## VWNi6 (Pmm2, No. 25)
r²SCAN results
bulk modulus: 254 GPa

## Rb2Nb(IO3)6 (R-3, No. 148)
r²SCAN results
electrons per atom (filled shells, O 2p): 4.8
band centre from the valence band top (filled shells, O 2p): -5.07 eV

## Ti4VN4 (I4/m, No. 87)
r²SCAN results
interband ε2 (0.5 eV): 72
interband ε2 (0.75 eV): 52
interband ε2 (1 eV): 41
interband ε2 (1.25 eV): 34
interband ε2 (1.5 eV): 29
interband ε2 (2 eV): 21

## BaMoCl6 (R-3, No. 148)
r2SCAN+U+rVV10 shifted to the HSE06 gap results
refractive index at 589 nm (across c): 2.08
refractive index at 589 nm (along c): 2.25

## RbTlSiS3 (C2/m)
r2SCAN+rVV10 results
mean electron mass: 1.10 m_e

## AgInGa2Br8 (P-3, No. 147)
r2SCAN + SOC results
valence spin splitting: 0.00 meV
valence spin splitting coefficient α: 0.00 eV Å
conduction spin splitting: 0.00 meV
conduction spin splitting coefficient α: 0.00 eV Å

## CsKNaH3 (P2_1/m, No. 11)
r²SCAN results
electron density of states mass: 0.90 m_e
effective density of conduction states at 300 K: 2.1e+19 per cm³
distance to the next conduction band: 0.01 eV
hole mass: 1.8 m_e
hole density of states mass: 1.6 m_e
effective density of valence states at 300 K: 5.2e+19 per cm³

## YIr3B (Pm-3m, No. 221)
r²SCAN results
plasma frequency: 4.02 eV
rms Fermi velocity: 4.45 ×10⁵ m/s
resistivity times mean free path: 13.9 ×10⁻¹⁶ Ω m²

## C26H22Bi2Br6S4 (P-1, No. 2)
HSE06 results
calculated least direct gap: 2.76 eV
calculated band gap with spin-orbit coupling: 2.05 eV
calculated least direct gap with spin-orbit coupling: 2.07 eV

## HfFe6Ge6 (Immm)
r²SCAN results
states at the Fermi level: 0.39 per eV per atom

## ScRh3Al2 (P-3m1, No. 164)
r²SCAN results
nearest neighbours (Rh–Al): 2.54 Å
nearest neighbours (Sc–Rh): 2.65 Å

## La2YRhO6 (P2_1/c, No. 14)
r²SCAN results
field gradient Vzz (Rh): 1.64 ×10²¹ V/m²
field gradient's asymmetry (Rh): 0.82